Calculated properties

When bilayer YCBr is calculated with r²SCAN+rVV10, the work of separation W_sep is 0.226 J/m^2, the in-plane interlayer spring constant per unit area (k∥) is 10.6 GPa/nm and the vdW gap between facing atomic planes is 3.16 Å.